Computed values

Formula; Symmetry; System; Functional; Remark; Surface energy [J m⁻²]
hexagonal Mo₃AlB₈; No. 191; (112̄1) surface plane; DFT-r2SCAN; -; 1.27
monoclinic AlTaO₃; No. 8; (112̄) surface plane; DFT-r2SCAN; may be polar; 2.01
orthorhombic Sr₃BSbN₂; No. 19; (113) surface plane; r²SCAN+rVV10; -; 0.69
tetragonal CaPd₂Ga₂; No. 129; (100) surface plane; DFT-r2SCAN; -; 1.09
hexagonal AlNb₂N₃; No. 194; (202̄1) surface plane; DFT-r2SCAN; -; 2.63
orthorhombic Y₂RuIr; No. 51; (011) surface plane; DFT-r2SCAN; -; 1.39
In4Nb7Mo5O24; P21/m; (010) surface; DFT-r2SCAN; -; 0.10
chalcopyrite CaGeN₂; -; (102) surface plane; DFT-r2SCAN; -; 1.61
monoclinic CsAuGa₂S₄; No. 10; (001) surface plane, alternative termination; r²SCAN+rVV10; may be polar; 0.41
OsIr2; P3112; (0001) surface; r²SCAN+rVV10; -; 3.18
tetragonal Pd₂Cu₃Hg₂; No. 107; (107) surface plane; DFT-r2SCAN; -; 1.11
tetragonal VSi₄C₅; No. 82; (132) surface plane; DFT-r2SCAN; may be polar; 2.56